DFT results

When an orthorhombic (Pca2_1) Hf0.5Zr0.5O2(001) ferroelectric capacitor with Nb(110) electrodes at zero bias (MFM stack with abrupt interfaces, single-domain ordered-alloy FE of 8 cation layers, BCC niobium strained to the FE lattice, P counted from nonpolar cubic fluorite) is calculated with RPBE on r²SCAN+rVV10 geometries (remark: the same calculation in HSE06 missed its lab check), the n-type Schottky barrier with polarisation pointing away from the interface is 0.98 eV, the Schottky barrier for electrons Φ_Bn (P toward the contact) is 0.78 eV, the hole barrier height for polarization directed away from the interface is 3.20 eV and the φ_Bp at the interface where P points from the film into the electrode is 3.39 eV.
We ran PBEsol on ScHCl (R-3m) (structure optimized with r2SCAN) (remark: without dispersion, so weakly bound layers or chains may lie too far apart) and found that its ⟨v_F⟩ is 2.58 ×10⁵ m/s.
We ran r2SCAN on interstitial O in Os (P63/mmc) (most stable site, O next to 4 Os, O taken from O2 gas) (remark: this method missed its lab check on heats of solution) and found that its solution energy without ZPE correction is 2.54 eV and its E_sol (with ZPE) is 2.62 eV.
When (tert-butyl)phosphine adsorbed on amorphous HfO2 with 6.7 OH per nm² (1.19 nm² cell, gas at 10 Pa) is calculated with transition-state theory on r²SCAN+rVV10 (remark: not checked against measurements; one patch of a glass that a learned potential made), the log10 of the equilibrium site occupancy (fraction of sites) by the intact molecule at 250 °C, neglecting reactions is -4.0.
We ran HSE06 on r²SCAN geometries on an In atom (neighbours O at 2.06, 2.19, 2.27, 2.38 and 2.54 Å; H at 1.75 Å; nearest metal Zn at 3.09 Å; 1.75 Å from the defect) at interstitial H (charge -1; as H on metal; nearest metals In at 1.8 Å, Zn at 2.0 Å, Zn at 2.5 Å, Ga at 3.2 Å and Zn at 3.2 Å) in a-InGaZnO4 cooled at a rate of 270 × 10¹² K/s (remark: such values missed their lab check, which had only other elements; a learned potential made the glass; usually not the lowest form at this charge; includes a lasting rearrangement of the glass) and found that its ¹¹⁵In quadrupolar coupling constant C_Q is -507 MHz and its EFG asymmetry parameter η is 0.20.
We ran HISS on Cd substituting for Si in α-quartz SiO2 (P3_221) (total magnetic moment 1 μB for q = -1 and 0 μB for q = -2) (remark: such values missed their lab check) and found that its vertical emission energy for radiative capture of an electron by the defect in charge state -1 is 3.32 eV, its vertical optical ionization energy, electron to the conduction band, initial charge state -2 is 6.41 eV, its vertical emission energy for radiative capture of a hole by the defect in charge state -2 is 2.56 eV and its optical ionization energy (vertical) for hole detrapping from charge -1 is 5.65 eV.
We ran r2SCAN on GaN (P63mc) (wurtzite structure, under a constant hydrostatic pressure of 8 GPa, in shear on (0001) along [1-100], other stresses relaxed, stress and strain counted from the hydrostatic state) and found that its true shear stress at a shear strain of 1.4% is 1.35 GPa, its true shear stress at a shear strain of 3.5% is 3.36 GPa, its true shear stress at a shear strain of 7% is 6.65 GPa, its true shear stress at a shear strain of 10.5% is 9.71 GPa, its true shear stress at a shear strain of 14% is 12.5 GPa and its true shear stress at a shear strain of 17.5% is 15.0 GPa.
We ran r²SCAN+rVV10//rev-vdW-DF2 on CCHCHCHCC/RuAl(100) (Al-terminated) (remark: the same calculation in rev-vdW-DF2 missed its lab check) and found that its formation energy with CH4(g) and H2(g) as reference states is 9.92 eV.
We ran r2SCAN on carbon as an interstitial impurity at the asymmetric 35.4° Σ27 boundary (1 -4 1)∥(-11 -4 5) of bcc molybdenum (stability rank 21 (of 67 sites, from the most stable down) by ML interatomic potential, 0.79 solute atoms per nm² of area) (remark: not checked against measurements) and found that its binding energy relative to the solute's most stable bulk Mo site, negative when bound is -1.52 eV.
When CF3 adsorbate on a clean NiSi(010) substrate, space group Pnma (No. 62, standard setting), b shortest (molecularly adsorbed at 0.89 per nm²) is calculated with r²SCAN+rVV10 (remark: the thin slab distorts; the surface is metastable, as it has a lower form; at best metastable, as a reacted form is lower in r2SCAN+rVV10), the Q_Bader(adsorbate), net is -0.80 e, the work function change upon adsorption is 0.31 eV and the modulus of the adsorbate's Hirshfeld-projected spin magnetic moment is 0.00 μ_B.
When a single gas-phase pair of neutral O and Co atoms (zero of energy at infinitely separated atoms, lowest electronic state obtained) is calculated with scalar-relativistic LDA (remark: not checked against measurements), the interaction energy ΔE_int at 0.125 Å is 10440.6 eV, the interaction energy ΔE_int at 0.15 Å is 7550.4 eV, the interaction energy ΔE_int at 0.2 Å is 4278.5 eV, the interaction energy ΔE_int at 0.25 Å is 2641.4 eV, the interaction energy ΔE_int at 0.3 Å is 1750.7 eV and the interaction energy ΔE_int at 0.35 Å is 1219.1 eV.
When the reaction Ru(tmm)(CO)3 → Ru(tmm)(CO)3* (between the inhibitors; Ru(tmm)(CO)3 = tricarbonyl(trimethylenemethane)ruthenium) at a full inhibitor layer of benzaldehyde (bound by benzaldehyde → C7H5O* + ½ H2; 2.5 per nm²), less one molecule per cell, on Ru (0001), bare (slab cell with a surface area of 1.57 nm²) is calculated with rev-vdW-DF2//r²SCAN+rVV10 (remark: not checked against measurements; the inhibitors move aside, over an unknown barrier), the E(adsorbed products) − E(separated reactants) is -2.25 eV.